the reaction MoO(NH3)Cl2* → MoOCl2* + NH3* on Mo/N-terminated β-Mo2N(001)
functional: harmonic transition-state theory on rev-vdW-DF2
remark: this method missed its lab check on barriers
log10 kf(200 °C) in s⁻¹: 6.4
log10 kf(300 °C) in s⁻¹: 7.4
log10 kf(400 °C) in s⁻¹: 8.1

single Co adatom on free-standing pristine monolayer 1H-WSe2 under 4% biaxial tensile strain
functional: rev-vdW-DF2 on r2SCAN+rVV10 geometries
remark: not checked against measurements
through-plane migration barrier across the sheet from the deepest site: 1.06 eV

HfCp(NMe2)3 adsorbed on bare rutile SnO2(110), non-dissociative adsorption, θ = 0.78 nm⁻²
functional: r2SCAN+rVV10
remark: partly dissociated, with a bond stretched by over 18%; electrons probably enter the slab's conduction band, so it's sensitive to the cell and method; a lower structure may have been missed; at best metastable, as a reacted form is lower in r2SCAN+rVV10
shortest bond from adsorbate N to surface Sn: 2.31 Å
shortest bond from adsorbate Hf to surface O: 2.02 Å
shortest bond from adsorbate C to surface O: 1.42 Å
largest change in Hf–C bond distance upon adsorption: 1.513 Å
largest change in Hf–N bond distance upon adsorption: 0.161 Å
largest Δd(C-C) on adsorption: 0.093 Å

a-HfO2 with an OH site density of 6.7 sites/nm², reaction O-H* + Hf(NMe2)4 → O-Hf(NMe2)3* + HNMe2 (Hf(NMe2)4 = tetrakis(dimethylamido)hafnium), 1.19 nm² surface unit cell, gas-phase pressure of 10 Pa
functional: transition-state theory on ωB97M-V//r2SCAN+rVV10
remark: not checked against measurements; one patch of a glass that a learned potential made; with estimated vibrations
Arrhenius activation energy of the gaseous product's desorption step, 250 °C: 0.96 eV
log10 of the first-order rate constant for desorption of the gaseous product in s⁻¹ at 250 °C: 10.0

tetragonal Hf0.5Zr0.5O2 (P42/nmc), zero external stress, random alloy modelled by one Hf16Zr16O64 SQS
functional: HSE06
min(apc, bpc, cpc): 5.066 Å
middle pseudocubic lattice parameter: 5.066 Å
longest pseudocubic axis: 5.194 Å

am-Ga2O3, O atom (neighbours Ga at 1.84 Å (which has 4 O), Ga at 1.84 Å (4 O), Ga at 2.00 Å (5 O)), pristine structure from quench run 4, 1 eV line broadening, absolute energy scale set by the measured peak of ZnO
functional: r2SCAN with a full core hole
remark: not checked against measurements; a learned potential made the glass
absolute height of the 1st of 2 peaks in the oxygen K-edge absorption spectrum: 1.04 Mb
absolute height of the 2nd of 2 peaks in the oxygen K-edge absorption spectrum: 0.89 Mb

the gas-phase dissociation Hf(NMe2)2(OMe) → Hf(NMe2)(OMe) + NMe2
functional: r2SCAN-D4//ωB97X-D3(BJ)
remark: not checked against measurements
dissociation energy at 0 K: 3.98 eV

SiF3I* on the Ni-terminated δ-Ni2Si(100) surface (axes b < a < c)
functional: r2SCAN+rVV10//rev-vdW-DF2
remark: the same calculation in rev-vdW-DF2 missed its lab check
binding energy to the surface (negative if bound): -0.96 eV
E_f (vs. HF(g), SiH4(g), HI(g), H2(g)): -5.70 eV

the reaction POF3* → PF2O* + F* on Ir(111)
functional: rev-vdW-DF2
remark: not checked against measurements
energy change of the surface reaction, each species adsorbed on its own: -0.60 eV

Cu2O [Pn-3m], interstitial Li
functional: HSE06
dNN(Li–O) at q = +1: 2.09 Å
dNN(Li–O) at q = 0: 2.06 Å

gas-phase ion-pair formation e⁻ + ZnEtPh → ZnPh⁻ + C2H5⁺ + e⁻
functional: B2GP-PLYP-D3(BJ)//ωB97X-D3(BJ)
remark: not checked against measurements
thermodynamic energy threshold E_thr at 0 K: 9.78 eV

Os [P63/mmc, no. 194], freestanding nanowire (growth direction [0001], diameter 1.24 nm), 37-atom repeat unit
functional: r2SCAN
remark: not checked against measurements; magnetic here, unlike the bulk, perhaps spuriously
excess energy with respect to bulk at 0 K: 1.170 eV per atom
(E − E_bulk)/A at 0 K (A the nominal surface area): 4.13 J/m2

P42/nmc-phase HfO2 whose cation sites are 3.12% Sr and whose O sites are 1.56% vacant, the vacancies compensating the dopant, in-plane lattice fixed to the polar phase's (111) plane at +2% biaxial strain, most stable orientation of this phase, one Hf31SrO63 special quasirandom structure
functional: PBEsol
remark: not checked against measurements; the tetragonal cell is distorted, and is tetragonal only on average
⟨ε∞⟩: 5.05

gas-phase reaction SeH(NHtBu) → Se + tBuNH2
functional: transition-state theory on PBE0-D3(BJ)
remark: not checked against measurements; the products need a change of spin
log10(k∞/s⁻¹) at 200 °C: -2.2
log10(k∞/s⁻¹) at 300 °C: 0.5
log10(k∞/s⁻¹) at 400 °C: 2.4

the gas-phase dissociation SnF3(NH2)⁺ → SnF3 + NH2⁺
functional: ωB97M-V//ωB97X-D3(BJ)
remark: not checked against measurements
ΔE_diss(0 K): 3.72 eV

rock-salt MgO, N substituting for O, lowest-energy configuration for each charge state
functional: HSE06
remark: the supercell may bias an open shell's anisotropy; not checked against measurements
thermodynamic transition level ε(0/-1) relative to the valence band maximum at a hydrostatic volumetric strain of -1.5%: 2.465 eV
thermodynamic transition level ε(0/-1) relative to the valence band maximum at a hydrostatic volumetric strain of +1.5%: 2.405 eV
charge transition level ε(0/-1) relative to the VBM at -2% biaxial strain in the (001) plane, most favorable defect orientation: 2.427 eV
charge transition level ε(0/-1) relative to the VBM at +2% biaxial strain in the (001) plane, most favorable defect orientation: 2.345 eV
(0/-1) charge transition level above the VBM at -1% strain under uniaxial stress along [110], most favorable defect orientation: 2.441 eV
(0/-1) charge transition level above the VBM at +1% strain under uniaxial stress along [110], most favorable defect orientation: 2.403 eV